LAK on r²SCAN geometries predicts that an H atom (no metal; nearest O at 2.39 and 2.41 Å; H at 0.748 Å) at an O vacancy holding two H (charge +1; as H2; the missing O was bonded to 1 In, 2 Ga and 1 Zn; nearest metals Ga at 2.1 Å, Ga at 2.3 Å, In at 2.4 Å, Zn at 2.8 Å and Ga at 3.4 Å) in amorphous oxide with a metal composition of In:Ga:Zn = 2:3:1 (remark: a learned potential made the glass; this form is never the stable one in HSE06) has a s-like net spin within the atom's PAW radius of 0.004 electrons.

ωB97M-V//ωB97X-D3(BJ) predicts that AlCl(NCO)⁺ formation from gaseous AlCl₂(NCO)⁺ by neutral loss of Cl (remark: not checked against measurements) has a D(0 K) of 1.70 eV.